compound; space group; case; theory; γ_surf [J/m^2]
ordered Cd0.5Zn0.5Te; I-42d, no. 122; (110) face, slab thickness = 8.9 Å; PET-OMat-S (machine-learned potential); 0.2
SnO2; P3_221, no. 154; (0001) face, slab thickness = 8.4 Å; r²SCAN+rVV10; 0.9
YSc2N3; I4/mmm, no. 139; (110) face, slab thickness = 9.3 Å; r²SCAN; 1.1
ReCoB; Pnma, no. 62; (100) face, slab thickness = 8.3 Å; SevenNet-l3i5 (machine-learned potential); 3.3